- ordered Mg$_{0.5}$Zn$_{0.5}$Sc (Fm-3m): TPSS calculated bandgap 0.00 eV
- BaFeRuSe$_6$ (P312): PBEsol calculated bandgap 0.00 eV
- Y2ZnIn (P4/mmm), -1.2% uniaxial strain along [001]: LAK calculated bandgap 0.00 eV
- NbO$_3$Tl (P4mm): LDA (remark: doubtful: the result may owe much to the strain of another method's geometry) calculated bandgap 1.72 eV